Computed values

Q: What does r²SCAN give for Ca2Sc2Si2O in I4/mmm?
A: The mean phonon frequency (Ca) is 163 cm-1, the mean phonon frequency (Sc) is 223 cm-1, the mean phonon frequency (Si) is 239 cm-1 and the mean phonon frequency (O) is 381 cm-1.

Task: estimate the r²SCAN+rVV10 result for BaYTe2F in P4/mmm (remark: without LO-TO splitting).
Answer: highest zone-center phonon frequency 396 cm⁻¹

Q: What does HSE06 with spin–orbit coupling give for holes in BaAgSeF in P4/nmm?
A: The highest power factor over relaxation time (300 K) is 5.6 ×10¹⁰ W/(m K² s), the highest power factor over relaxation time (600 K) is 16 ×10¹⁰ W/(m K² s) and the highest power factor over relaxation time (900 K) is 27 ×10¹⁰ W/(m K² s).

Q: What does r²SCAN give for RuIn3 in P4_2/mnm?
A: The mean longitudinal polar phonon is 23 meV.